orthorhombic Y3TaO7 in C2221, #20
functional: HSE06
remark: with a line 83% as strong at 357 cm⁻¹
wavenumber of the strongest Raman band above 50 cm⁻¹ at the HSE06 level: 803 cm-1

orthorhombic BeAlAsTe in Pca21, #29
functional: HSE06
wavenumber of the strongest Raman band above 50 cm⁻¹ at the HSE06 level: 158 cm-1
HSE06-calculated scattering efficiency S of the strongest Raman band above 50 cm⁻¹: 556.8 10⁻⁹ per cm and steradian
HSE06 Raman efficiency summed over all non-longitudinal modes above 50 cm⁻¹: 1556.8 10⁻⁹ per cm and steradian
strongest-peak-to-total Raman area ratio A_peak/A_total (HSE06): 36 %
ω_max(Γ) in HSE06 without LO-TO splitting: 523 cm-1

BiHgO2Cl in P21/m
functional: HSE06+D3
remark: with a line 98% as strong at 102 cm⁻¹
wavenumber of the strongest Raman band above 50 cm⁻¹ at the HSE06 level: 231 cm-1